Task: estimate the r2SCAN + spin-orbit coupling result for BaGeTe3 (C2/m).
Answer: valence spin splitting 0.00 meV, valence spin splitting coefficient α 0.00 eV Å, conduction spin splitting 0.00 meV and conduction spin splitting coefficient α 0.00 eV Å

Task: estimate the r2SCAN + spin-orbit coupling result for LuScN2 (R-3m).
Answer: valence spin splitting 0.00 meV, valence spin splitting coefficient α 0.00 eV Å, conduction spin splitting 0.00 meV and conduction spin splitting coefficient α 0.00 eV Å

Q: What does r2SCAN + spin-orbit coupling give for Na2CaCeBr8 (P2/m)?
A: The valence spin splitting is 0.00 meV, the valence spin splitting coefficient α is 0.00 eV Å, the conduction spin splitting is 0.00 meV and the conduction spin splitting coefficient α is 0.00 eV Å.

Q: What does r2SCAN + spin-orbit coupling give for Cs2SnI2Br4 (I4/mmm)?
A: The valence spin splitting is 0.00 meV, the valence spin splitting coefficient α is 0.00 eV Å, the conduction spin splitting is 0.00 meV and the conduction spin splitting coefficient α is 0.00 eV Å.

Task: estimate the r2SCAN + spin-orbit coupling result for BaSrYBiO6 (F-43m).
Answer: valence spin splitting 0.00 meV and conduction spin splitting 0.00 meV

Task: estimate the r2SCAN + spin-orbit coupling result for magnesium titanium phosphate (R-3).
Answer: valence spin splitting 0.00 meV, valence spin splitting coefficient α 0.00 eV Å, conduction spin splitting 0.00 meV and conduction spin splitting coefficient α 0.00 eV Å

Task: estimate the r2SCAN + spin-orbit coupling result for CsKGeS3 (C2/m).
Answer: valence spin splitting 0.00 meV, valence spin splitting coefficient α 0.00 eV Å, conduction spin splitting 0.00 meV and conduction spin splitting coefficient α 0.00 eV Å

Q: What does r2SCAN + spin-orbit coupling give for AgCdInSe3 (Cm)?
A: The valence spin splitting is 2 meV, the valence spin splitting coefficient α is 0.24 eV Å, the conduction spin splitting is 1 meV and the conduction spin splitting coefficient α is 0.22 eV Å.

Q: What does r2SCAN + spin-orbit coupling give for BaSr2As2 (P-3m1)?
A: The valence spin splitting is 0.00 meV, the valence spin splitting coefficient α is 0.00 eV Å, the conduction spin splitting is 0.00 meV and the conduction spin splitting coefficient α is 0.00 eV Å.

Q: What does r2SCAN + spin-orbit coupling give for PbHgF4 (I4/mcm)?
A: The valence spin splitting is 0.00 meV, the valence spin splitting coefficient α is 0.00 eV Å, the conduction spin splitting is 0.00 meV and the conduction spin splitting coefficient α is 0.00 eV Å.

Task: estimate the r2SCAN + spin-orbit coupling result for SnSbS2Br (P21/m).
Answer: valence spin splitting 0.00 meV, valence spin splitting coefficient α 0.00 eV Å, conduction spin splitting 0.00 meV and conduction spin splitting coefficient α 0.00 eV Å

Task: estimate the r2SCAN + spin-orbit coupling result for AgPaCl6 (C2/m).
Answer: valence spin splitting 0.00 meV, valence spin splitting coefficient α 0.00 eV Å, conduction spin splitting 0.00 meV and conduction spin splitting coefficient α 0.00 eV Å

Task: estimate the r2SCAN + spin-orbit coupling result for barium disulfide (C2/c).
Answer: valence spin splitting 0.00 meV, valence spin splitting coefficient α 0.00 eV Å, conduction spin splitting 0.00 meV and conduction spin splitting coefficient α 0.00 eV Å

Task: estimate the r2SCAN + spin-orbit coupling result for CsPO2Cl2 (Pnma).
Answer: valence spin splitting 0.00 meV, valence spin splitting coefficient α 0.00 eV Å, conduction spin splitting 0.00 meV and conduction spin splitting coefficient α 0.00 eV Å

Task: estimate the r2SCAN + spin-orbit coupling result for BaSr2(PO4)2 (R-3m).
Answer: valence spin splitting 0.00 meV, valence spin splitting coefficient α 0.00 eV Å, conduction spin splitting 0.00 meV and conduction spin splitting coefficient α 0.00 eV Å

Task: estimate the r2SCAN + spin-orbit coupling result for VIrSn (F-43m).
Answer: valence spin splitting 0.00 meV, valence spin splitting coefficient α 0.07 eV Å and conduction spin splitting 0.00 meV

Task: estimate the r2SCAN + spin-orbit coupling result for CsKSiSe2S (C2/m).
Answer: valence spin splitting 0.00 meV, valence spin splitting coefficient α 0.00 eV Å, conduction spin splitting 0.00 meV and conduction spin splitting coefficient α 0.00 eV Å

Task: estimate the r2SCAN + spin-orbit coupling result for HgSb4Se7 (P-3m1).
Answer: valence spin splitting 0.00 meV, valence spin splitting coefficient α 0.00 eV Å, conduction spin splitting 0.00 meV and conduction spin splitting coefficient α 0.00 eV Å

Q: What does r2SCAN + spin-orbit coupling give for lanthanum hafnate (P21)?
A: The valence spin splitting is 8 meV, the conduction spin splitting is 0.00 meV and the conduction spin splitting coefficient α is 0.07 eV Å.

Q: What does r2SCAN + spin-orbit coupling give for C12H12CrO6 (R3c)?
A: The valence spin splitting is 0.00 meV and the conduction spin splitting is 0.00 meV.

Task: estimate the r2SCAN + spin-orbit coupling result for NaLiGe4O9 (Pca21).
Answer: valence spin splitting 0.00 meV and conduction spin splitting 0.00 meV

Task: estimate the r2SCAN + spin-orbit coupling result for monoclinic Li6PS5I.
Answer: valence spin splitting 0.00 meV and conduction spin splitting 0.00 meV

Q: What does r2SCAN + spin-orbit coupling give for C11H16O3 (C2221)?
A: The valence spin splitting is 1 meV and the conduction spin splitting is 1 meV.

Task: estimate the r2SCAN + spin-orbit coupling result for Cs2SnI4 (I4/mmm).
Answer: valence spin splitting 0.00 meV, valence spin splitting coefficient α 0.00 eV Å, conduction spin splitting 0.00 meV and conduction spin splitting coefficient α 0.00 eV Å

Q: What does r2SCAN + spin-orbit coupling give for Cs3HgBr5 (Pnma)?
A: The valence spin splitting is 0.00 meV, the valence spin splitting coefficient α is 0.00 eV Å, the conduction spin splitting is 0.00 meV and the conduction spin splitting coefficient α is 0.00 eV Å.

Task: estimate the r2SCAN + spin-orbit coupling result for C7H8ClNO (P21/c).
Answer: valence spin splitting 0.00 meV, valence spin splitting coefficient α 0.00 eV Å, conduction spin splitting 0.00 meV and conduction spin splitting coefficient α 0.00 eV Å

Task: estimate the r2SCAN + spin-orbit coupling result for Rb3Ge2Br7 (P21/c).
Answer: valence spin splitting 0.00 meV, valence spin splitting coefficient α 0.00 eV Å, conduction spin splitting 0.00 meV and conduction spin splitting coefficient α 0.00 eV Å

Q: What does r2SCAN + spin-orbit coupling give for C11H16N4O5 (P21)?
A: The valence spin splitting is 0.00 meV and the conduction spin splitting is 0.00 meV.

Task: estimate the r2SCAN + spin-orbit coupling result for C14H12Ag2N2O4 (C2/c).
Answer: valence spin splitting 0.00 meV, valence spin splitting coefficient α 0.00 eV Å, conduction spin splitting 0.00 meV and conduction spin splitting coefficient α 0.00 eV Å

Task: estimate the r2SCAN + spin-orbit coupling result for Fr2Rb3IO6 (C2/m).
Answer: valence spin splitting 0.00 meV, valence spin splitting coefficient α 0.00 eV Å, conduction spin splitting 0.00 meV and conduction spin splitting coefficient α 0.00 eV Å

Task: estimate the r2SCAN + spin-orbit coupling result for gallium antimonate (P21/c).
Answer: valence spin splitting 0.00 meV, valence spin splitting coefficient α 0.00 eV Å, conduction spin splitting 0.00 meV and conduction spin splitting coefficient α 0.00 eV Å

Q: What does r2SCAN + spin-orbit coupling give for sodium cadmium sulfate (C2/c)?
A: The valence spin splitting is 0.00 meV, the valence spin splitting coefficient α is 0.00 eV Å, the conduction spin splitting is 0.00 meV and the conduction spin splitting coefficient α is 0.00 eV Å.